DFT results

* ordered Cs2AuP0.5Sb0.5 [#38]: DFT-PBEsol (remark: doubtful) total (electronic + ionic) dielectric constant 14.3
* HgPdLa2Sb2O2 [#115]: PBEsol+DMFT computed VBM–CBM gap 0.00 eV
* Cr2Se3 (chromium(III) selenide) [#163], biaxially strained by +1% in the (0001) plane: PET-OMat-S (machine-learned potential) E(ε) − E(0) 1.448 meV/atom, ⟨σ∥⟩ (tension positive) 1.144 GPa
* MnGeF4 [#15]: PET-OMat-S (machine-learned potential) V/N 14.1 Å³/atom
* Al4InN2As3 [#160]: DFT-PBEsol density of states N(E) averaged over approximately EF ± 0.2 eV 0.086 states/eV per atom
* Sn3Mg4S7 [#44]: GAM average electron effective mass 0.59 m₀
* GaV2S4 [#141], ε_[110] = +1%, uniaxial: DFT-HSE06 (remark: doubtful: the run may have ended in a false, metastable or unconverged electronic or spin state) computed VBM–CBM gap 0.00 eV
* CdGeTeO6 [#163]: rSCAN (remark: doubtful: it includes the strain energy of another functional's geometry) ΔEf -1.50 eV per atom
* Hf5Si [#65], pressurized to 5 GPa: DFT-PBEsol (remark: doubtful: it relaxed to a cell whose proportions differ from the given one's by over 8%) density of states N(E) averaged over approximately EF ± 0.2 eV 1.088 states/eV per atom
* ZnTe (zinc telluride) [#194], initial space group Cmcm: vdW-DF-C09 (remark: doubtful: it includes the strain energy of another functional's geometry) E − E(P63/mmc) -1.20 meV/atom
* Ga5N4P [#119]: DFT-r2SCAN density of states N(E) averaged over approximately EF ± 0.2 eV 0.035 states/eV per atom
* PbSr4SeI2 [#10]: SevenNet-0 (machine-learned potential) (remark: doubtful: it relaxed to a cell whose proportions differ from the given one's by over 8%; without LO-TO splitting) highest Γ-point phonon frequency 116 1/cm
* LaSb (lanthanum antimonide) [#123]: rSCAN (remark: doubtful: it includes the strain energy of another functional's geometry) ΔEf -1.21 eV per atom; vs experiment: LaSb (NaCl type, Fm-3m): formation enthalpy = -70.8 kcal/mol
* Pd3Au3In2 [Pmmm], -1.5% uniaxial strain along [001]: MACE-MPA-0 (machine-learned potential) E(ε) − E(0) 0.737 meV/atom, uniaxial stress σ (positive in tension) -0.870 GPa
* NbTaPbO6 [#2], P-1-type order, 67% pairs of dissimilar atoms: SevenNet-l3i5 (machine-learned potential) polycrystalline transverse sound velocity 2.433 km s⁻¹, elastic-constant Debye temperature TD 325.4 K
* AgTa2O6 [#2]: DFT (LDA) (remark: doubtful: it includes the strain energy of another functional's geometry) ΔEf -2.52 eV per atom